Simulation summary

At the PBEsol level, Cd₂SSe in P3m1 shows an effective mass of electrons of 0.08 m_e.